First-principles data

crystal & system & method & remark & ΔE_elec of reaction [eV] & reaction Gibbs energy at 200 °C with all gaseous species at partial pressures of 1 bar [eV] & reaction Gibbs energy at 300 °C with all gaseous species at partial pressures of 1 bar [eV] & reaction Gibbs energy at 400 °C with all gaseous species at partial pressures of 1 bar [eV] \\
\hline
reaction MoOCl4(g) + 4/3 CH3OH(g) → Mo(s) + 1/3 CO2(g) + CO(g) + 4 HCl(g) + 2/3 H2O(g) & - & rev-vdW-DF2 & this method missed its lab check, putting depositions too far uphill & 2.64 & -0.14 & -0.63 & -1.12 \\
reaction Ru(acac)3(g) + 3 CH3OH(g) → Ru(s) + 15/2 CH3CHO(g) + 3/2 CH2CO(g) & acac: acetylacetonate & optB88-vdW//rev-vdW-DF2 & this method missed its lab check, putting depositions too far uphill & 4.46 & -0.58 & -1.49 & -2.38 \\